Computed values

A surface Si atom (bonded to 4 O; 2.9 Å below the surface's top heavy atom; one of 4 alike) of Cl-terminated α-cristobalite SiO2(101) (4.9 Cl/nm²) was studied in r²SCAN on r²SCAN+rVV10 geometries, where its Bader charge of Si (ground state) equals 3.24 e and its Bader charge of Si (with the core hole, counting its charge) equals 3.52 e.